Simulation summary

metathesis reaction MoO$_{2}$Cl$_{2}$ + SiF$_{4}$ → MoO$_{2}$ClF + SiClF$_{3}$ in the gas phase | ωB97X-D3(BJ) | length of the reacting Mo–Cl bond in the first reactant 2.24 Å | Mayer bond order of the reacting Mo-Cl bond in the first reactant 1.00 | Hirshfeld atomic charge on molybdenum in reactant 1 0.89 e | length of the reacting Si–F bond in the second reactant 1.57 Å | Mayer bond order in reactant 2 of the Si–F bond involved in the reaction 1.20 | Hirshfeld charge on Si in the second reactant 0.69 e
pre-reactive complex for the protonolysis reaction MoOCl$_{3}$ + HCOOH → MoO(HCOO)Cl$_{2}$ + HCl in the gas phase, spin-1/2 state | ωB97X-D3(BJ) | length of the Mo–Cl bond that is cleaved in the reaction 2.35 Å | Mo-Cl Mayer bond order (bond broken by the reaction) 0.83 | length of the H–O bond that is cleaved in the reaction 1.00 Å | H-O Mayer bond order (bond broken by the reaction) 0.86 | Mo–O separation for the bond created by the reaction 2.19 Å | Mayer bond order (MBO) of the Mo–O bond created during the reaction 0.28
post-reactive complex for Mo(C$_{2}$H$_{5}$)Cl$_{3}$ + Zn(C$_{2}$H$_{5}$)$_{2}$ → Mo(C$_{2}$H$_{5}$)$_{2}$Cl$_{2}$ + Zn(C$_{2}$H$_{5}$)Cl (ligand exchange, gas phase), triplet state | ωB97X-D3(BJ) | length of the Mo–Cl bond that is cleaved in the reaction 2.55 Å | Mo-Cl Mayer bond order (bond broken by the reaction) 0.51 | length of the Zn–C bond that is cleaved in the reaction 4.87 Å | Zn-C Mayer bond order (bond broken by the reaction) 0.00 | Mo–C separation for the bond created by the reaction 2.09 Å | Mayer bond order (MBO) of the Mo–C bond created during the reaction 0.99